formula & symmetry & system & functional & remark & result \\
\hline
ReSSe & P-6m2, hexagonal & - & PBE+D3(BJ) & - & lowest optical phonon at the zone centre (negative if imaginary) 29.60 cm⁻¹ \\
TaNb$_{3}$P$_{4}$ & C2, monoclinic & - & r²SCAN & - & volume 15.9 Å³ per atom \\
Cr3MnSi4 & R3 & - & GGA-PBE & doubtful & volume 12.0 Å³ per atom \\
cubic SrZrO3 & Pm-3m & - & GW (G0W0@PBEsol) & - & calculated band gap 4.99 eV \\
Y2ScInN4 & R3m & +1.5% shear strain between [1-100] and [0001] & SevenNet-0+D3(BJ) (machine-learned potential) & - & energy relative to the unstrained cell 0.714 meV/atom; shear stress 1.158 GPa \\
ScInN$_{2}$ & R-3m, rhombohedral & uniaxial strain ∥ [0001]: -0.75% & GGA-PBEsol & - & energy relative to the unstrained cell 0.674 meV/atom; uniaxial stress, positive in tension -2.377 GPa \\
yttrium orthoniobate & P2/c, monoclinic & biaxially strained by +0.75% in the (010) plane & GGA-PBE & - & longest distance from O to its first shell of neighbours 1.982 Å; strain normal to the (010) plane -0.756 % \\
ZrCo6Ge6 & P6/mmm & +1.6% biaxial strain in the (11-20) plane, other dimensions held & PET-OMAD-S (machine-learned potential) & - & energy relative to the unstrained cell 8.830 meV/atom; mean in-plane stress, positive in tension 6.675 GPa \\
CdZnSSe & R3m & -1% biaxial strain in the (0001) plane & Stillinger-Weber (force field) & without LO-TO splitting & highest zone-center phonon 431 cm⁻¹ \\
Si$_{2}$GeSn & P3m1, trigonal & uniaxial strain ∥ [11-20]: -3% & GGA-PBE & - & calculated band gap 0.00 eV \\
Ru$_{2}$FePb & Fm-3m, cubic & - & SevenNet-l3i5 (machine-learned potential) & without LO-TO splitting & highest zone-center phonon 170 cm⁻¹ \\
L12 PdCu$_{3}$ & Pm-3m, cubic & biaxially strained by -1% in the (111) plane & GGA-PBEsol & - & density of states within about 0.2 eV of the Fermi level 0.377 states/eV per atom; mean Fermi velocity 6.313 10⁵ m/s; energy relative to the unstrained cell 2.623 meV/atom; mean in-plane stress, positive in tension -3.352 GPa \\
EuVGe3 & P63/mmc & - & PBE+U & - & formation energy -0.41 eV per atom \\
Sc$_{2}$AlN$_{3}$ & I4/mmm, tetragonal & - & GGA-PBE & without LO-TO splitting & highest zone-center phonon 699 cm⁻¹ \\
lonsdaleite germanium & - & (0001) plane strained biaxially by +1.5%, remaining dimensions unchanged & GGA-PBEsol & - & energy relative to the unstrained cell 5.120 meV/atom; mean in-plane stress, positive in tension 2.354 GPa \\
AgAu$_{2}$ & Immm, orthorhombic & biaxially strained by -4.5% in the (001) plane & TPSS & doubtful & mean Fermi velocity 11.89 10⁵ m/s \\